Crystal & Symmetry & Method & Result \\
\hline
Ca$_{8}$RhAu$_{2}$ & C2/m, no. 12 & r²SCAN & calculated band gap with spin-orbit coupling 0.00 eV \\
MnGeF6 & Fm-3m & r2SCAN+U & energy above hull 17 meV/atom; density 3.38 g/cm³ \\
HfCo4Cu & F-43m & r²SCAN & colour CIELAB (L*) 81; colour CIELAB (a*) 1; colour CIELAB (b*) 6; colour CIELAB (C*) 6 \\
Ba$_{3}$OSe$_{2}$ & C2/c, no. 15 & r2SCAN+rVV10 & formation energy -2.5 eV per atom \\
BaPd6In4 & P-6m2 & r²SCAN & interband ε2 (0.5 eV) 82; interband ε2 (0.75 eV) 54; interband ε2 (1 eV) 45; interband ε2 (1.25 eV) 31; interband ε2 (1.5 eV) 20; interband ε2 (2 eV) 15 \\
Tl$_{3}$YAc$_{2}$Te$_{6}$ & C2/m, no. 12 & r2SCAN+rVV10 & calculated band gap 1.2 eV \\
CsLi2Br3 & Pbcn & r2SCAN+rVV10 shifted to the HSE06 gap & refractive index at long wavelengths 1.69; electronic permittivity 2.84; refractive index at 589 nm 1.71; birefringence at long wavelengths 0.005; birefringence at 589 nm 0.005; Abbe number 39 \\
NaSnSb & P6$_{3}$mc, no. 186 & r2SCAN+rVV10 & states at the Fermi level per eV per atom of its element (Sn 5s) 0.009; states at the Fermi level per eV per atom of its element (Sn 5p) 0.026; states at the Fermi level per eV per atom of its element (Sb 5s) 0.005; states at the Fermi level per eV per atom of its element (Sb 5p) 0.028 \\
Zr$_{5}$Ru$_{6}$Al & Immm, no. 71 & r²SCAN & absorption of a small sphere in water (400 to 700 nm) 8.8 μm²/μm³; absorption of a small sphere in water (700 to 1350 nm) 3.7 μm²/μm³ \\
Hf$_{4}$TiIn & C2/m, no. 12 & r²SCAN & volume 21 Å³ per atom \\
K$_{5}$AuP$_{2}$ & P6$_{3}$/mmc, no. 194 & r2SCAN+rVV10 & electron mass (in the ab plane) 0.41 m_e; electron mass (along c) 0.23 m_e \\
RuTe$_{8}$Cl$_{2}$ & C2/c, no. 15 & r2SCAN+rVV10 & nearest neighbours (Ru–Te) 2.64 Å; nearest neighbours (Te–Te) 2.76 Å; nearest neighbours (Te–Cl) 3.08 Å \\
BaSe$_{2}$ & C2/c, no. 15 & r2SCAN+rVV10 & hole mass (at 2° from a) 0.81 m_e; hole mass (along b) 2.0 m_e; hole mass (at 2° from the normal to the ab plane) 7.9 m_e \\
VCr$_{2}$Pt$_{8}$ & Immm, no. 71 & r2SCAN + SOC & orbital moments (spins along c, Cr) 0.065 μB; orbital moments (spins along a, Cr) 0.065 μB \\
Pd6PtAg5 & Immm & r²SCAN & formation energy 0.0 eV per atom \\
K$_{2}$Cr$_{3}$Cl$_{2}$F$_{6}$ & P2$_{1}$/c, no. 14 & r2SCAN+U & Neel temperature 24 K; mean field temperature 53 K; Curie Weiss temperature -49 K; magnon bandwidth 9.9 meV; fastest magnon speed 3.0 km/s; slowest magnon speed 0.87 km/s \\